r2SCAN+rVV10 run on tetragonal (P42/nmc) ZrO2 with Ge on 6.25% of the cation sites, clamped to the polar phase's (001) plane at +1% biaxial strain, in its own lowest orientation, one quasi-random Zr30Ge2O64 cell (remark: the tetragonal cell is distorted, and is tetragonal only on average) finished: mean Bader charge of Ge = 2.50 e, mean Bader charge of Zr = 2.69 e, mean Bader charge of O = -1.34 e
r2SCAN+rVV10 run on Pca2₁ Hf0.5Zr0.5O2 with 6.25% Ge on the cation sites, in-plane cell vectors of the polar phase's (001) plane scaled by -3% biaxial strain, own orientation of lowest energy, one special quasi-random Hf15Zr15Ge2O64 cell finished: mean Bader charge of Ge = 2.52 e, mean Bader charge of Hf = 2.73 e, mean Bader charge of Zr = 2.69 e, mean Bader charge of O = -1.35 e